First-principles data

r2SCAN+rVV10 run on BaCaZnP2 [Cmc21] finished: enthalpy of formation = -1.17 eV atom⁻¹
PET-OMat-S+D3(BJ) (machine-learned potential) run on monoclinic As1 In4 P3 S8 Se8 [C2, monoclinic] finished: enthalpy of formation = -0.32 eV atom⁻¹
WC run on tetragonal Ca1 N1 O2 Ta1 [I4/mcm, tetragonal] (remark: doubtful: it includes the strain energy of another functional's geometry) finished: enthalpy of formation = -2.63 eV atom⁻¹
LDA run on orthorhombic ordered Mg0.2Zn0.8O [Immm, orthorhombic] finished: enthalpy of formation = -1.80 eV atom⁻¹
r2SCAN+D3(BJ) run on Ga2S2Se [I41md] (remark: doubtful: it includes the strain energy of another functional's geometry) finished: enthalpy of formation = -0.82 eV atom⁻¹
r2SCAN run on orthorhombic B1 Rh2 [Pnma, orthorhombic] finished: enthalpy of formation = -0.23 eV atom⁻¹
SevenNet-0 (machine-learned potential) run on hexagonal Ba2 Cu1 P2 Pd1 [P-6m2, hexagonal] finished: enthalpy of formation = -0.87 eV atom⁻¹
PBEsol run on tetragonal La1 Pt2 Si1 Zn1 [P4/nmm, tetragonal] finished: enthalpy of formation = -0.98 eV atom⁻¹
r2SCAN run on tetragonal Ge1 O4 Ra2 [I4/mmm, tetragonal] finished: enthalpy of formation = -2.42 eV atom⁻¹
PET-OMat-S (machine-learned potential) run on Pd2NiTe6 [P-31m] finished: enthalpy of formation = -0.31 eV atom⁻¹
r2SCAN+D3(BJ) run on HfNbSnS6 [P312], sheet, 1 layer finished: enthalpy of formation = -1.09 eV atom⁻¹
PBEsol run on tetragonal Ca1 Co2 Sn2 [I4/mmm, tetragonal] finished: enthalpy of formation = -0.22 eV atom⁻¹